First-principles data

HfNb7Al2C6 (P3m1), B substituting for C (site 6 of 6), 16.7% B; hybrid DFT (HSE06); N(E) within ~0.4 eV of EF 0.185 states/eV per atom
MnCo3B2 (Fmm2); HISS; N(E) within ~0.4 eV of EF 0.163 states/eV per atom; spin polarization around the Fermi energy -5.71 %; maximum spin magnetic moment on a single atom 3.475 Bohr magnetons
Sr5BiAs2 (Fmmm); hybrid DFT (HSE06); N(E) within ~0.4 eV of EF 0.271 states/eV per atom
tau-MnAl (P4/mmm), Fe substituting for Mn, 1 in 16; BEEF-vdW; N(E) within ~0.4 eV of EF 0.597 states/eV per atom
Sc8CN3S3 (R-3m), neutral point defect C(N), 60-atom simulation cell; DFT (r2SCAN); N(E) within ~0.4 eV of EF 0.323 states/eV per atom
Pd2Sn4Sb (R-3m), neutral Sn-on-Sb antisite, 28-atom cell; DFT-PBEsol; N(E) within ~0.4 eV of EF 0.450 states/eV per atom
LaRu2In2B (P4/mmm), point defect Ga(B), on 1 of 4 sublattice sites; MS0; N(E) within ~0.4 eV of EF 0.362 states/eV per atom
Zr5Ga4 (P63/mcm), Pb substituting for Ga (8-fold site), 1 in 16; DFT-PBEsol; N(E) within ~0.4 eV of EF 0.917 states/eV per atom
Zr2TiSn (P4/mmm), point defect Hf(Zr), on 1 of 16 sublattice sites; hybrid DFT (HSE06); N(E) within ~0.4 eV of EF 0.890 states/eV per atom
ScHf4N4 (I4/m); hybrid DFT (HSE06); N(E) within ~0.4 eV of EF 0.283 states/eV per atom
TiRu2NiAl2 (P4mm); BEEF-vdW; N(E) within ~0.4 eV of EF 0.436 states/eV per atom
TaNb8 (I4/mmm); hybrid DFT (HSE06); N(E) within ~0.4 eV of EF 1.183 states/eV per atom
HfTa2Nb3N6 (P-6m2), point defect C(N) (next to 6 Nb), on 1 of 24 sublattice sites; HISS; N(E) within ~0.4 eV of EF 0.168 states/eV per atom
Ti5Ga11 (P4mm), point defect Mo(Ti) (site 1 of 5), dopant: Mo, 20%; hybrid DFT (HSE06); N(E) within ~0.4 eV of EF 0.303 states/eV per atom; spin polarization around the Fermi energy 2.79 %; total spin magnetic moment of the cell 0.927 Bohr magnetons; maximum spin magnetic moment on a single atom 1.012 Bohr magnetons
Pt3Pd3Zn (P6_3/m), neutral point defect O(i), 28-atom simulation cell; OFR2; N(E) within ~0.4 eV of EF 1.151 states/eV per atom
VMoMn4 (F-43m), neutral point defect Vac(V), 24-atom simulation cell; DFT (LDA); N(E) within ~0.4 eV of EF 1.391 states/eV per atom